{"formula": "C14H7N4O12Rb", "sg": "P-1, no. 2", "xc": "r²SCAN+rVV10 shifted to the HSE06 gap", "long-wavelength index of refraction": 1.77, "electronic contribution to the dielectric constant": 3.14, "n at 589 nm": 1.82, "long-wavelength birefringence": 0.357, "birefringence at a wavelength of 589 nm": 0.396, "Abbe coefficient": 19}
{"formula": "YSc2Pt9", "sg": "P4/mmm, no. 123", "xc": "r2SCAN meta-GGA", "remark": "metallic, and in good metals electrons carry most of the heat", "Pugh's ratio B/G": 2.35, "longitudinal elastic wave velocity (v_l) [km s⁻¹]": 4.42, "sound velocity v_T (shear mode) [km s⁻¹]": 2.30, "average elastic wave velocity v_m [km s⁻¹]": 2.57, "θ_D [K]": 303, "κ_ph,min [W/m·K]": 0.78}
{"formula": "Sc4Co2Sn5", "sg": "P2/m, no. 10", "xc": "r2SCAN meta-GGA", "net spin moment [μB/atom]": 0.00}
{"formula": "Cs2OsBrCl5", "sg": "I4mm", "xc": "HSE06 hybrid DFT", "calculated E_gap [eV]": 1.49}